PET-OMat-S (machine-learned potential) predicts that tetragonal Cu4Si [I4/m, tetragonal] has a bulk modulus K of 139 GPa.

PBEsol+DMFT gives hexagonal RhCo7 [P-6m2, hexagonal] (-1.2% (11-20) biaxial strain) a max. long-lived d moment (PM state) of 0.827 μB, a largest unscreened (instantaneous) d-shell local moment of 1.636 μB and a m*/m_band of 2.099.

DFT (r2SCAN) gives tetragonal BaAlInPo4 [P422, tetragonal] a ΔEf of -0.79 eV/atom.

MS-B86bl gives NaInO2 [R-3m] (-2.4% uniaxial strain along [1-100]) a volume per atom of 12.7 Å³/atom.